Simulation summary

ScNbRu2 [Fm-3m], (110) surface | r2SCAN meta-GGA | work function: 4.20 eV